| crystal | system | functional | remark | ΔEB(In 3d) with respect to the pristine-film In average [eV] |
|---|---|---|---|---|
| InGaZnO4 (amorphous, low density, 5.53 g/cm³) | In atom (with a share of the trapped electrons; neighbours O at 2.15, 2.21 and 2.26 Å; nearest metal Zn at 3.05 Å; 1.56 Å from the defect) at an O vacancy (charge 0; the missing O was bonded to 2 In and 1 Zn; nearest metals In at 1.6 Å, In at 1.9 Å, Zn at 3.4 Å, Zn at 3.4 Å and Zn at 3.5 Å) | HSE06 ΔSCF on r²SCAN geometries | not checked against measurements; a learned potential made the glass | -0.23 |